- a-Al2O3/a-InGaZnO4 stack, In atom (bonded to 6 O at 2.10 to 2.37 Å; 2.9 Å from the defect's centre; 0.6 Å into the amorphous Al2O3 from the interface) at an O vacancy with added N (charge +2; spin moment 1 μB; 2.5 Å into the amorphous Al2O3 from the interface) in a stack: r2SCAN ΔSCF on HSE06 geometries (remark: atoms' shifts narrowly missed their lab check; one small model of the interface; the mean of any spin-split line; includes a wider rearrangement of the stack; atoms move off their sites; the band offset between the layers probably has the wrong sign) In 3d BE shift (reference: mean peak position inside the amorphous InGaZnO4, defect absent) 0.87 eV
- amorphous 2:1:1 indium-gallium-zinc oxide, In atom (with a share of the trapped electrons; neighbours O at 2.11, 2.22, 2.23 and 2.42 Å; nearest metal Zn at 2.56 Å; 2.94 Å from the defect) at an O vacancy holding one H (charge -1; as H on metal; the missing O was bonded to 2 In and 2 Zn; nearest metals Zn at 1.5 Å, Zn at 2.1 Å, In at 2.5 Å, In at 2.5 Å and In at 2.9 Å): LAK ΔSCF on r2SCAN geometries (remark: not checked against measurements; a learned potential made the glass; it may ionize in a larger cell; metals trap two of the electrons, and in HSE06 such forms are almost never as stable as charge +1; includes a lasting rearrangement of the glass; without the cell's charged background, about 0.2 eV higher per unit of positive charge) XPS chemical shift ΔEb of the In 3d level relative to its mean in the defect-free film -0.32 eV
- amorphous In-Ga mixed oxide with a molar In-to-Ga ratio of 3:1, In atom (neighbours O at 2.09, 2.13, 2.16, 2.17 and 2.35 Å; H at 1.90 Å; nearest metal In at 3.05 Å; 1.9 Å from the defect) at interstitial H (charge -1; as H on metal; nearest metals In at 1.9 Å, In at 2.0 Å, In at 3.2 Å, In at 3.4 Å and In at 3.5 Å): r2SCAN ΔSCF (remark: not checked against measurements; a learned potential made the glass; usually not the lowest form at this charge; without the cell's charged background, about 0.2 eV higher per unit of positive charge) XPS chemical shift ΔEb of the In 3d level relative to its mean in the defect-free film -0.34 eV
- reduced-density amorphous InGaZnO4 (ρ = 5.53 g cm⁻³), In atom (neighbours O at 2.03, 2.15, 2.15 and 2.31 Å; H at 1.81 Å; nearest metal Zn at 3.16 Å; 1.81 Å from the defect) at an O vacancy holding two H (charge 0; as two H on metals; the missing O was bonded to 2 In and 2 Zn; nearest metals In at 2.0 Å, Zn at 2.2 Å, In at 2.3 Å, Zn at 2.5 Å and Zn at 3.5 Å): HSE06 ΔSCF on r2SCAN geometries (remark: not checked against measurements; a learned potential made the glass) XPS chemical shift ΔEb of the In 3d level relative to its mean in the defect-free film 0.19 eV